Crystal & Symmetry & Case & Theory & Remark & Computed band gap [eV] & expt. \\
\hline
tetragonal TaNbAl₆ & P4/mmm & (1,1) superlattice & HSE06 & - & 0.00 & - \\
bcc gold & - & - & TPSS & - & 0.00 & Au (Fm-3m): band gap = 0 eV (a metal, no gap) \\
TiNb2Cd & P42/mmc & - & HISS & - & 0.00 & - \\
Ag2SiTeSe2 & Cmc21 & - & mBEEF & - & 1.20 & - \\
orthorhombic AgIn₃SbAsSe₂ & Pmm2 & (3,3) superlattice & M06-SX & - & 0.26 & - \\
monoclinic ZrSeS & P2/m & - & HSE06+D3(BJ) & - & 1.15 & ZrSeS (P-3m1): band gap = 1.46 eV (single crystal, n-type, approximate) \\
orthorhombic RhSn₂ & Cmce & - & LDA & - & 0.00 & RhSn2 (C16, I4/mcm): band gap = 0 eV (a metal, no gap) \\
Rb4ZnCdPbSn & Cm & - & HSE06 & - & 0.59 & - \\
trigonal ScInAl₂Sb₄ & P3m1 & (2,2) superlattice & PBEsol & - & 0.00 & - \\
tetragonal K₂Au₄AsP & I4̄ & (1,1) superlattice & HSE06 & doubtful & 1.38 & - \\
orthorhombic PNBr₂ & Cmc2₁ & - & GW (G₀W₀@HSE06) & - & 6.52 & - \\
CoNi & P4/mmm & 3 + 3 superlattice & PBEsol+DMFT & - & 0.00 & - \\